Calculated properties

Within harmonic transition-state theory on optB88-vdW//rev-vdW-DF2, O-O bond scission in adsorbed O2 to give 2 O* on Rh(111) (remark: the same calculation in rev-vdW-DF2 missed its lab check on barriers) is found to have a base-10 logarithm of the forward reaction rate constant in s⁻¹ at 200 °C of 12.4, a base-10 logarithm of the forward reaction rate constant in s⁻¹ at 300 °C of 12.5, a base-10 logarithm of the forward reaction rate constant in s⁻¹ at 400 °C of 12.6, a log10 of the site-normalized backward rate constant in s⁻¹ at unit coverages, 300 °C of -10.9 and a log10 of the reactive sticking coefficient at 300 °C of 0.0.
Within harmonic transition-state theory on optB88-vdW//rev-vdW-DF2, the reaction cyclo[C(CH2CH3)CH2CH2CHCH]* → EtCpH* + H* on Si-terminated IrSi(011) (axes b < a < c) (EtCpH: 1-ethylcyclopentadiene) (remark: the same calculation in rev-vdW-DF2 missed its lab check on barriers) is found to have a base-10 logarithm of the forward reaction rate constant in s⁻¹ at 200 °C of 1.8, a base-10 logarithm of the forward reaction rate constant in s⁻¹ at 300 °C of 3.8, a base-10 logarithm of the forward reaction rate constant in s⁻¹ at 400 °C of 5.2 and a log10 of the site-normalized backward rate constant in s⁻¹ at unit coverages, 300 °C of 3.8.
AlH(CH3)* → Al(CH3)* + H* on Al/Ir-terminated IrAl(110) was studied in harmonic transition-state theory on r2SCAN+rVV10//rev-vdW-DF2 (remark: the same calculation in rev-vdW-DF2 missed its lab check on barriers; a bond is so stretched that an adsorbate may be little more than its pieces), where its base-10 logarithm of the forward reaction rate constant in s⁻¹ at 200 °C equals 11.8, its base-10 logarithm of the forward reaction rate constant in s⁻¹ at 300 °C equals 12.0 and its base-10 logarithm of the forward reaction rate constant in s⁻¹ at 400 °C equals 12.2.
Within harmonic transition-state theory on rev-vdW-DF2, the reaction WHO2Cl* + H* → WO2Cl* + H2* on W(110) (remark: this method missed its lab check on barriers; probably too high; only an estimate, as no saddle converged) is found to have a log10 of the forward rate constant in site⁻¹ s⁻¹ at 200 °C and unit coverages of -2.5, a log10 of the forward rate constant in site⁻¹ s⁻¹ at 300 °C and unit coverages of 0.7, a log10 of the forward rate constant in site⁻¹ s⁻¹ at 400 °C and unit coverages of 3.0 and a log10 of the site-normalized backward rate constant in s⁻¹ at unit coverages, 300 °C of 4.6.
CH2C* dissociation into CH2* and C* on the Ni/Si-terminated NiSi(111) surface was studied in harmonic transition-state theory on r2SCAN+rVV10//rev-vdW-DF2 (remark: the same calculation in rev-vdW-DF2 missed its lab check on barriers; the saddle has no imaginary mode on a rigid slab), where its base-10 logarithm of the forward reaction rate constant in s⁻¹ at 200 °C equals -10.1, its base-10 logarithm of the forward reaction rate constant in s⁻¹ at 300 °C equals -6.1 and its base-10 logarithm of the forward reaction rate constant in s⁻¹ at 400 °C equals -3.2.
Within harmonic transition-state theory on optB88-vdW//rev-vdW-DF2, Ru(acac)3* → Ru(CH3C(O)CHC(CH2)O)(acac)2* + H* on Ru(10-11) (acac: acetylacetonate) (remark: the same calculation in rev-vdW-DF2 missed its lab check on barriers; close to its periodic image, so may depend on the cell's size; the barrier may be far too high, as the path may not begin at the reactant's lowest pose) is found to have a base-10 logarithm of the forward reaction rate constant in s⁻¹ at 200 °C of 9.0, a base-10 logarithm of the forward reaction rate constant in s⁻¹ at 300 °C of 9.7, a base-10 logarithm of the forward reaction rate constant in s⁻¹ at 400 °C of 10.3 and a log10 of the site-normalized backward rate constant in s⁻¹ at unit coverages, 300 °C of 3.6.
Within harmonic transition-state theory on RPBE//rev-vdW-DF2, the reaction CHC* + O* → C2* + OH* on Ni(111) is found to have a log10 of the forward rate constant in site⁻¹ s⁻¹ at 200 °C and unit coverages of -2.5, a log10 of the forward rate constant in site⁻¹ s⁻¹ at 300 °C and unit coverages of 0.3, a log10 of the forward rate constant in site⁻¹ s⁻¹ at 400 °C and unit coverages of 2.3 and a log10 of the site-normalized backward rate constant in s⁻¹ at unit coverages, 300 °C of 6.6.
Within harmonic transition-state theory on optB88-vdW//rev-vdW-DF2, SiHCl3* dissociation to SiHCl2* + Cl* over Si-terminated HfSi(210) (lattice constants b < c < a) (remark: the same calculation in rev-vdW-DF2 missed its lab check on barriers; the barrier may be too low, as DFT didn't follow the whole path; it probably has a faster way to split) is found to have a base-10 logarithm of the forward reaction rate constant in s⁻¹ at 200 °C of 11.8, a base-10 logarithm of the forward reaction rate constant in s⁻¹ at 300 °C of 11.9, a base-10 logarithm of the forward reaction rate constant in s⁻¹ at 400 °C of 12.0, a log10 of the site-normalized backward rate constant in s⁻¹ at unit coverages, 300 °C of 2.6 and a log10 of the reactive sticking coefficient at 300 °C of 0.0.
the fragmentation of adsorbed HCN into adsorbed CH and one nitrogen adatom on the Si-terminated (112) face of tetragonal MoSi2 with silicon predeposited at an areal density of 16.9 atoms/nm² (slab area 1.24 × 10⁻¹⁴ cm² per cell) was studied in harmonic transition-state theory on RPBE//rev-vdW-DF2 (remark: the surface itself rearranges; the layer rearranges into a lower form than its reference; the layer has a lower arrangement that the search missed; the barrier may be too high, as the path starts above the reactants' lowest state; counts from the reactant's rearranged layer; the top may be too high, as its layer is in a higher form than the reactant's), where its base-10 logarithm of the forward reaction rate constant in s⁻¹ at 200 °C equals -0.9, its base-10 logarithm of the forward reaction rate constant in s⁻¹ at 300 °C equals 1.5, its base-10 logarithm of the forward reaction rate constant in s⁻¹ at 400 °C equals 3.1 and its log10 of the site-normalized backward rate constant in s⁻¹ at unit coverages, 300 °C equals 0.3.
Within harmonic transition-state theory on rev-vdW-DF2, the reaction CoF2* → CoF* + F* on Co(0001) (remark: this method missed its lab check on barriers) is found to have a base-10 logarithm of the forward reaction rate constant in s⁻¹ at 200 °C of 8.9, a base-10 logarithm of the forward reaction rate constant in s⁻¹ at 300 °C of 9.7, a base-10 logarithm of the forward reaction rate constant in s⁻¹ at 400 °C of 10.3 and a log10 of the site-normalized backward rate constant in s⁻¹ at unit coverages, 300 °C of 8.9.
the reaction MoO(C6H6)* → Mo(C6H6)* + O* on Mo(110) precovered with 10.7 O per nm² (1.12 nm² cell) was studied in harmonic transition-state theory on r2SCAN+rVV10//rev-vdW-DF2 (remark: the same calculation in rev-vdW-DF2 missed its lab check on clean surfaces' barriers; the layer rearranges into a higher form than its reference, and a lower one may exist; the layer has a lower arrangement that the search missed; the barrier may be far too high, as the path may not begin at the reactant's lowest pose; only an estimate, as no saddle converged; may be too fast, as any rise to the separated fragments isn't counted), where its base-10 logarithm of the forward reaction rate constant in s⁻¹ at 200 °C equals -5.7, its base-10 logarithm of the forward reaction rate constant in s⁻¹ at 300 °C equals -2.5 and its base-10 logarithm of the forward reaction rate constant in s⁻¹ at 400 °C equals -0.2.
the reaction ZrI2* → ZrI* + I* on Si-terminated ZrSi2(021) (axes c < a < b) was studied in harmonic transition-state theory on RPBE//rev-vdW-DF2, where its base-10 logarithm of the forward reaction rate constant in s⁻¹ at 200 °C equals 6.9, its base-10 logarithm of the forward reaction rate constant in s⁻¹ at 300 °C equals 7.9, its base-10 logarithm of the forward reaction rate constant in s⁻¹ at 400 °C equals 8.5 and its log10 of the site-normalized backward rate constant in s⁻¹ at unit coverages, 300 °C equals 7.1.
Within harmonic transition-state theory on optB88-vdW//rev-vdW-DF2, surface decomposition of HCN* to CH* + N* on the Si termination of TaSi2(10-12) (remark: the same calculation in rev-vdW-DF2 missed its lab check on barriers) is found to have a base-10 logarithm of the forward reaction rate constant in s⁻¹ at 200 °C of 4.9, a base-10 logarithm of the forward reaction rate constant in s⁻¹ at 300 °C of 6.3, a base-10 logarithm of the forward reaction rate constant in s⁻¹ at 400 °C of 7.4 and a log10 of the reactive sticking coefficient at 300 °C of 0.0.
Within harmonic transition-state theory on optB88-vdW//rev-vdW-DF2, the reaction Ni(tmeda)Cl* → Ni(tmeda)* + Cl* on Si-terminated NiSi2(111) (tmeda: tetramethylethylenediamine) (remark: the same calculation in rev-vdW-DF2 missed its lab check on barriers; the barrier may be far too high, as the path may not begin at the reactant's lowest pose) is found to have a base-10 logarithm of the forward reaction rate constant in s⁻¹ at 200 °C of 9.2, a base-10 logarithm of the forward reaction rate constant in s⁻¹ at 300 °C of 10.1, a base-10 logarithm of the forward reaction rate constant in s⁻¹ at 400 °C of 10.7 and a log10 of the site-normalized backward rate constant in s⁻¹ at unit coverages, 300 °C of 6.3.
scission of surface-bound SiClCH2CHCH2 into surface-bound CH2CHCH2 and SiCl on the Co/Si termination of CoSi(100) was studied in harmonic transition-state theory on r2SCAN+rVV10//rev-vdW-DF2 (remark: the same calculation in rev-vdW-DF2 missed its lab check on barriers; the slab's lower magnetic state isn't used), where its base-10 logarithm of the forward reaction rate constant in s⁻¹ at 200 °C equals 2.6, its base-10 logarithm of the forward reaction rate constant in s⁻¹ at 300 °C equals 4.4, its base-10 logarithm of the forward reaction rate constant in s⁻¹ at 400 °C equals 5.7 and its log10 of the site-normalized backward rate constant in s⁻¹ at unit coverages, 300 °C equals 7.1.
Within harmonic transition-state theory on r2SCAN+rVV10//rev-vdW-DF2, *Mo(NH3)(PF3) → *Mo(PF3) + *NH3 on β-Mo2N(001) (Mo/N-terminated) (remark: the same calculation in rev-vdW-DF2 missed its lab check on barriers) is found to have a base-10 logarithm of the forward reaction rate constant in s⁻¹ at 200 °C of 7.6, a base-10 logarithm of the forward reaction rate constant in s⁻¹ at 300 °C of 8.5 and a base-10 logarithm of the forward reaction rate constant in s⁻¹ at 400 °C of 9.1.